Formula & Space group & System & Theory & Result \\
\hline
S3 V1 & P2$_{1}$/m, monoclinic & - & r²SCAN+rVV10 & theoretical density 3.43 g cm⁻³; E$_{compound}$ − E$_{competing}$ phases 23 meV per atom; E$_{coh}$ 4.33 eV/atom \\
strontium metaborate & Pbcn, orthorhombic & - & r2SCAN & theoretical bandgap 5.64 eV \\
Ga3 Ge2 O14 Sr3 Ta1 & P321, trigonal & (20$\bar{2}$1) slab & r2SCAN & surface energy 1.23 J m⁻² \\
Al2 Ge2 O7 & C2/c, monoclinic & (1 1 1) slab & r2SCAN & surface energy 1.45 J m⁻² \\